Computed values

1. Ba₂SiSe₃S (P2₁/m, #11), hole carriers: r2SCAN + SOC Seebeck coefficient (1e+18 cm⁻³ doping, 300 K) 578 μV K⁻¹, Seebeck coefficient (1e+19 cm⁻³ doping, 300 K) 381 μV K⁻¹, Seebeck coefficient (1e+20 cm⁻³ doping, 300 K) 193 μV K⁻¹, Seebeck coefficient (1e+21 cm⁻³ doping, 300 K) 41 μV K⁻¹
2. V2O5 (C2/m), electrons: HSE06 + SOC Seebeck coefficient (1e+18 cm⁻³ doping, 300 K) -654 μV K⁻¹, Seebeck coefficient (1e+19 cm⁻³ doping, 300 K) -456 μV K⁻¹, Seebeck coefficient (1e+20 cm⁻³ doping, 300 K) -263 μV K⁻¹, Seebeck coefficient (1e+21 cm⁻³ doping, 300 K) -104 μV K⁻¹
3. C₉H₉Br₂CuN₂ (C2/m, #12), negative charge carriers (e⁻): r2SCAN + SOC (remark: The undoped crystal's own electrons and holes change the coefficient by 10 μV/K or more up to 10¹⁹ per cm³ at 300 K, up to 10²⁰ at 600 K and up to 10²¹ at 900 K, and the second set's often at heavier doping and lower temperature too. Those values hang on the gap, and on giving electrons and holes the same relaxation time. r2SCAN usually makes a gap too narrow. HSE06 gives these bands a gap of 1.19 eV) Seebeck coefficient (1e+18 cm⁻³ doping, 300 K) -396 μV K⁻¹, Seebeck coefficient (1e+19 cm⁻³ doping, 300 K) -471 μV K⁻¹, Seebeck coefficient (1e+20 cm⁻³ doping, 300 K) -291 μV K⁻¹, Seebeck coefficient (1e+21 cm⁻³ doping, 300 K) -97 μV K⁻¹
4. antiperovskite K₃AuO, hole carriers: HSE06 + SOC Seebeck coefficient (1e+18 cm⁻³ doping, 300 K) 787 μV K⁻¹, Seebeck coefficient (1e+19 cm⁻³ doping, 300 K) 589 μV K⁻¹, Seebeck coefficient (1e+20 cm⁻³ doping, 300 K) 392 μV K⁻¹, Seebeck coefficient (1e+21 cm⁻³ doping, 300 K) 206 μV K⁻¹
5. Cu2CdGeTeSe3 (Cm), holes: r2SCAN + SOC (remark: The undoped crystal's own electrons and holes change the coefficient by 10 μV/K or more up to 10¹⁸ per cm³ at 300 K, up to 10¹⁹ at 600 K and up to 10²⁰ at 900 K, and the second set's often at heavier doping and lower temperature too. Those values, of which some even have their sign reversed, hang on the gap, and on giving electrons and holes the same relaxation time. r2SCAN usually makes a gap too narrow. HSE06 gives these bands a gap of 0.72 eV) Seebeck coefficient (1e+18 cm⁻³ doping, 300 K) 191 μV K⁻¹, Seebeck coefficient (1e+19 cm⁻³ doping, 300 K) 253 μV K⁻¹, Seebeck coefficient (1e+20 cm⁻³ doping, 300 K) 125 μV K⁻¹, Seebeck coefficient (1e+21 cm⁻³ doping, 300 K) 57 μV K⁻¹
6. Rb2Pt(CN)4 (Imma), holes: r2SCAN + SOC Seebeck coefficient (1e+18 cm⁻³ doping, 300 K) 657 μV K⁻¹, Seebeck coefficient (1e+19 cm⁻³ doping, 300 K) 458 μV K⁻¹, Seebeck coefficient (1e+20 cm⁻³ doping, 300 K) 257 μV K⁻¹, Seebeck coefficient (1e+21 cm⁻³ doping, 300 K) 39 μV K⁻¹
7. BaMgTe₂O₇ (Ama2, #40), negative charge carriers (e⁻): HSE06 + SOC Seebeck coefficient (1e+18 cm⁻³ doping, 300 K) -568 μV K⁻¹, Seebeck coefficient (1e+19 cm⁻³ doping, 300 K) -370 μV K⁻¹, Seebeck coefficient (1e+20 cm⁻³ doping, 300 K) -174 μV K⁻¹, Seebeck coefficient (1e+21 cm⁻³ doping, 300 K) -32 μV K⁻¹
8. AgNO₃ (R3m, #160), hole carriers: HSE06 + SOC Seebeck coefficient (1e+18 cm⁻³ doping, 300 K) 734 μV K⁻¹, Seebeck coefficient (1e+19 cm⁻³ doping, 300 K) 536 μV K⁻¹, Seebeck coefficient (1e+20 cm⁻³ doping, 300 K) 339 μV K⁻¹, Seebeck coefficient (1e+21 cm⁻³ doping, 300 K) 155 μV K⁻¹
9. Sr₄GaTaO₈ (Cmmm, #65), hole carriers: r2SCAN + SOC Seebeck coefficient (1e+18 cm⁻³ doping, 300 K) 644 μV K⁻¹, Seebeck coefficient (1e+19 cm⁻³ doping, 300 K) 446 μV K⁻¹, Seebeck coefficient (1e+20 cm⁻³ doping, 300 K) 255 μV K⁻¹, Seebeck coefficient (1e+21 cm⁻³ doping, 300 K) 98 μV K⁻¹
10. Ge2SeS (Pmc21), electrons: r2SCAN + SOC Seebeck coefficient (1e+18 cm⁻³ doping, 300 K) -520 μV K⁻¹, Seebeck coefficient (1e+19 cm⁻³ doping, 300 K) -329 μV K⁻¹, Seebeck coefficient (1e+20 cm⁻³ doping, 300 K) -172 μV K⁻¹, Seebeck coefficient (1e+21 cm⁻³ doping, 300 K) -50 μV K⁻¹
11. Ca₃Rh₈B₆ (Fmmm, #69), hole carriers: r2SCAN + SOC (remark: The undoped crystal's own electrons and holes change the coefficient by 10 μV/K or more up to 10²¹ per cm³ at 300 K, up to 10²¹ at 600 K and up to 10²¹ at 900 K, and the second set's often at heavier doping and lower temperature too. Those values, of which some even have their sign reversed, hang on the overlap, and on giving electrons and holes the same relaxation time. r2SCAN can close a real gap) Seebeck coefficient (1e+18 cm⁻³ doping, 300 K) 0 μV K⁻¹, Seebeck coefficient (1e+19 cm⁻³ doping, 300 K) 0 μV K⁻¹, Seebeck coefficient (1e+20 cm⁻³ doping, 300 K) 0 μV K⁻¹, Seebeck coefficient (1e+21 cm⁻³ doping, 300 K) -1 μV K⁻¹
12. alpha-Li₃AlH₆, negative charge carriers (e⁻): r2SCAN + SOC Seebeck coefficient (1e+18 cm⁻³ doping, 300 K) -663 μV K⁻¹, Seebeck coefficient (1e+19 cm⁻³ doping, 300 K) -465 μV K⁻¹, Seebeck coefficient (1e+20 cm⁻³ doping, 300 K) -272 μV K⁻¹, Seebeck coefficient (1e+21 cm⁻³ doping, 300 K) -101 μV K⁻¹